DFT results

| formula | symmetry | case | theory | remark | top zone-centre optical mode [cm-1] |
|---|---|---|---|---|---|
| Sc2AlN3 | I4/mmm, no. 139 | biaxial ε∥ = +2.4%, (110) plane | PET-OMat-S+D3(BJ) (machine-learned potential) | without LO-TO splitting | 683 |
| W2Mo | P-3m1, no. 164 | - | PBE | without LO-TO splitting | 224 |
| half-Heusler HfNiSi | - | biaxial ε∥ = -1.5%, (001) plane | PW91 | without LO-TO splitting | 321 |
| WSSe | - | 2D slab, both in-plane lattice constants changed by +2% | PBE | without LO-TO splitting | 400 |
| MnCo7 | P4/mmm, no. 123 | - | MEAM (force field) | without LO-TO splitting | 262 |
| In3GaP3Sb | Pmm2, no. 25 | - | PET-OMat-S (machine-learned potential) | without LO-TO splitting | 316 |
| Au2PbS3 | Cc | - | PET-OMat-S (machine-learned potential) | without LO-TO splitting | 330 |
| ScAlN2 | R-3m | +2% biaxial strain in the (11-20) plane, other dimensions held | PET-OMat-S (machine-learned potential) | without LO-TO splitting | 638 |
| NaMo2O4 | Fd-3m, no. 227 | - | MACE-MPA-0 (machine-learned potential) | not the ground state; without LO-TO splitting | 484 |
| ordered Sc0.5In0.5N | P4/mmm, no. 123 | - | PET-OMat-S+D3(BJ) (machine-learned potential) | without LO-TO splitting | 520 |
| MoRuN2 | P3m1 | - | PET-OMAD-S (machine-learned potential) | without LO-TO splitting | 652 |
| W2MoS6 | P3m1 | -3% biaxial strain in the (0001) plane | rVV10 | without LO-TO splitting | 457 |
| WSeTe | - | 2D slab, both in-plane lattice constants changed by +4.8% | PBEsol | without LO-TO splitting | 268 |
| BaSrNb2O6 | P4/mmm | - | PBE | without LO-TO splitting | 633 |
| Pt2Si | Fm-3m | - | r2SCAN | without LO-TO splitting | 328 |
| PbCdSeTe | R3m | at 6 GPa | PBE | without LO-TO splitting | 144 |